Computed values

Q: What does r²SCAN give for Sn3Sr2O8 (C2/m, #12)?
A: The average high-frequency dielectric constant is 3.412 and the polarization-averaged long-wavelength refractive index is 1.847.

Task: estimate the LDA result for lime (CaO) (4 GPa).
Answer: average high-frequency dielectric constant 3.902, polarization-averaged long-wavelength refractive index 1.975 and optical anisotropy Δn (ne − no) 0.000
As measured, CaO (Fm-3m) at ambient pressure has an electronic permittivity of 3.27 and a refractive index of 1.83 (at 589.3 nm, 293 K).